{"compound": "Ir4Sr3Si4", "space_group": "I-43m, no. 217", "method": "DFT (r2SCAN)", "remark": "metallic, and in good metals electrons carry most of the heat", "bulk over shear modulus": 2.15, "longitudinal sound speed [km/s]": 4.94, "transverse sound speed [km/s]": 2.65, "mean sound speed [km/s]": 2.96, "Debye temperature [K]": 327, "minimum lattice thermal conductivity [W/(m K)]": 0.78}
{"compound": "AlZn7Ag4", "space_group": "Cm, no. 8", "method": "DFT (r2SCAN)", "remark": "metallic, and in good metals electrons carry most of the heat", "bulk over shear modulus": 3.18, "longitudinal sound speed [km/s]": 4.09, "transverse sound speed [km/s]": 1.93, "mean sound speed [km/s]": 2.17, "Debye temperature [K]": 258, "minimum lattice thermal conductivity [W/(m K)]": 0.71}
{"compound": "AuMn7N2", "space_group": "P4/mmm, no. 123", "method": "DFT (r2SCAN)", "remark": "metallic, and in good metals electrons carry most of the heat", "bulk over shear modulus": 1.49, "longitudinal sound speed [km/s]": 5.75, "transverse sound speed [km/s]": 3.42, "mean sound speed [km/s]": 3.79, "Debye temperature [K]": 483, "minimum lattice thermal conductivity [W/(m K)]": 1.3}
{"compound": "HfPN3", "space_group": "C2/c", "method": "DFT (r2SCAN)", "bulk over shear modulus": 1.80, "longitudinal sound speed [km/s]": 6.94, "transverse sound speed [km/s]": 3.92, "mean sound speed [km/s]": 4.36, "Debye temperature [K]": 588, "minimum lattice thermal conductivity [W/(m K)]": 1.7}
{"compound": "tetragonal rubidium hexabromotellurate", "space_group": "I4/m, no. 87", "method": "r2SCAN+rVV10", "bulk over shear modulus": 2.87, "longitudinal sound speed [km/s]": 2.38, "transverse sound speed [km/s]": 1.16, "mean sound speed [km/s]": 1.31, "Debye temperature [K]": 120, "minimum lattice thermal conductivity [W/(m K)]": 0.25}
{"compound": "NiCaP2O7", "space_group": "P21/c, no. 14", "method": "r2SCAN+U", "bulk over shear modulus": 1.95, "longitudinal sound speed [km/s]": 7.26, "transverse sound speed [km/s]": 4.00, "mean sound speed [km/s]": 4.46, "Debye temperature [K]": 589, "minimum lattice thermal conductivity [W/(m K)]": 1.7}
{"compound": "C8H8Br2CoN2S2", "space_group": "C2/c, no. 15", "method": "r2SCAN+rVV10", "bulk over shear modulus": 1.93, "longitudinal sound speed [km/s]": 3.69, "transverse sound speed [km/s]": 2.04, "mean sound speed [km/s]": 2.27, "Debye temperature [K]": 289, "minimum lattice thermal conductivity [W/(m K)]": 0.79}
{"compound": "Ti2Cr2GaS8", "space_group": "Imm2, no. 44", "method": "DFT (r2SCAN)", "bulk over shear modulus": 1.72, "longitudinal sound speed [km/s]": 5.92, "transverse sound speed [km/s]": 3.39, "mean sound speed [km/s]": 3.77, "Debye temperature [K]": 421, "minimum lattice thermal conductivity [W/(m K)]": 1.0}